CH3C(O)O/Ni(111)
functional: RPBE//rev-vdW-DF2
remark: the same calculation in rev-vdW-DF2 missed its lab check
ΔE_form with CH4, H2O and H2 gases as the energy reference: 2.45 eV

rhenium–lead neutral-atom pair in isolation, lowest electronic state found, head-on collision, by centre-of-mass energy
functional: scalar-relativistic LDA
remark: not checked against measurements
distance of closest approach r_0 at E = 300 eV: 1.034 Å
distance of closest approach r_0 at E = 1000 eV: 0.787 Å
distance of closest approach r_0 at E = 3000 eV: 0.594 Å

amorphous In2O3, O atom (bonded to 4 In; 2.68 Å from the defect) at an O vacancy holding two H (charge 0; as two H on metals; the missing O was bonded to 4 In; nearest metals In at 2.0 Å, In at 2.1 Å, In at 2.9 Å, In at 3.2 Å and In at 3.6 Å)
functional: HSE06 on r2SCAN geometries
remark: such values missed their lab check; a learned potential made the glass; the structure isn't a minimum in HSE06
¹⁷O quadrupolar coupling constant C_Q: -2.30 MHz

the reaction CH3CC* → CH2CC* + H* on Al-terminated Al3Ti(110)
functional: harmonic transition-state theory on r2SCAN+rVV10//rev-vdW-DF2
remark: the same calculation in rev-vdW-DF2 missed its lab check on barriers
log10 of the forward rate constant in s⁻¹ at 200 °C: 0.2
log10 of the forward rate constant in s⁻¹ at 300 °C: 2.4
log10 of the forward rate constant in s⁻¹ at 400 °C: 4.0
lg(k_rev/s⁻¹) at 300 °C, site-normalised, unit coverages: 4.4

the first transition state in the aqueous cleavage of the In-P bond of In(OH)2(H2O)-PH2 (a cluster model of InP) by OH⁻, 3 further explicit waters, etchant at 1 mol/L, hydrolysis; at this point: In-O forms and In-P breaks
functional: ωB97M-V/SMD//B3LYP-D4
Wiberg bond index (WBI) for the In-P bond to the departing group: 0.13
IAO partial charge of the central In: 1.56 e
intrinsic atomic orbital (IAO) charge of the departing phosphorus: -0.65 e
Wiberg bond index of the forming In–O bond: 0.32

dissociative ionization of gaseous TiFCl2 into TiCl2 + F⁺ + 2 e⁻ by electron impact
functional: B2GP-PLYP-D3(BJ)//ωB97X-D3(BJ)
remark: not checked against measurements
thermodynamic threshold energy at 0 K: 23.40 eV

*Co(CH2CHCH2) + *O → *Co(CH2CHCH) + *OH on Co(0001)
functional: optB88-vdW//rev-vdW-DF2
remark: this method puts whole depositions too far uphill
reaction energy with each species adsorbed separately: 0.28 eV

the aqueous cleavage of the Si-O bond of Si(OH)F2-OSiH3 (a cluster model of SiO2) by OH⁻ with N(CH3)4⁺, 3 further explicit waters, etchant at 1 mol/L, its parts already together, associative path
functional: LC-ωPBE-D3(BJ)/SMD//B3LYP-D4
remark: this method missed its lab check; the change with temperature is unreliable
base-10 logarithm of the per-bond Eyring rate in s⁻¹ at 80 °C and a pre-associated etchant concentration of 1 mol L⁻¹: 3.8